Calculated properties

crystal & symmetry & system & functional & remark & result \\
\hline
GaP & F-43m & Ge substituting for Ga at the (110) antiphase boundary, after sliding sideways from the ideal structure, charge +1 & r2SCAN (VASP) & not checked against measurements; the reference site may not be converged & segregation energy at the site closest to the fault plane (negative = bound) -0.409 eV \\
Si on Al's site in a stack of amorphous Al2O3 between Mo(110) electrodes & - & 3.1 Å from the electrode's outer plane at interface 1, in the amorphous Al2O3, at a site bonded to 4 O, 8.9×10¹³ per cm² & DFT-PBEsol & one site in one model & number of electrons transferred from the defect to the electrode (Bader) 0.34; QTAIM atomic charge of Si 3.22 e \\
bixbyite In2O3 & Ia-3 & Ga(In), S6-symmetric In site, charge +2, no free-carrier scattering, 1e20 defects/cm³ & r2SCAN + T-matrix and Boltzmann transport & this method missed its lab check on dopants that give free carriers; the defect's scattering is probably a little low; rough, as an atom is too loosely held to be harmonic & lattice thermal conductivity (T = 300 K, boundary mean free path Λ_b = 20 nm) 3.07 W/m·K; lattice thermal conductivity (T = 300 K, boundary mean free path Λ_b = 100 nm) 4.50 W/m·K; lattice thermal conductivity (T = 300 K, boundary mean free path Λ_b = 1000 nm) 7.06 W/m·K \\
the gas-phase reaction [MoMe5]2 → 2 MoMe5 & - & - & ωB97M-V//PBE0-D3(BJ) & not checked against measurements; spin-contaminated; a ground state's spin is unsure; the dimer is a loose pair & dissociation enthalpy at 298 K 12.8 kJ mol⁻¹; Gibbs free energy change of the reaction at 298 K and 1 bar -35 kJ mol⁻¹; Gibbs free energy change of the reaction at 500 K and 1 bar -72 kJ mol⁻¹; Gibbs free energy change of the reaction at 700 K and 1 bar -109 kJ mol⁻¹ \\